Simulation summary

AlBiO4 (P3_121)
functional: SevenNet-l3i5 (machine-learned potential)
volume per atom: 16 Å³ per atom

K5NaS3 (P-62m)
functional: r2SCAN
enthalpy of formation: -1.1 eV per atom

Sr2SbF (P4/mmm)
functional: RPBE
volume per atom: 31 Å³ per atom

AlAs
functional: LDA
arithmetic mean of the Voigt and Reuss shear moduli: 41.17 GPa
polycrystalline Young's modulus (Hill): 104.5 GPa
C11: 112.7 GPa
C12: 57.09 GPa
C44: 53.55 GPa
expt.: shear modulus = 44 GPa, Young's modulus = 116 GPa, C11 = 119.9 GPa (zincblende), C12 = 57.5 GPa (zincblende), C44 = 57.2 GPa (zinc blende, 300 K)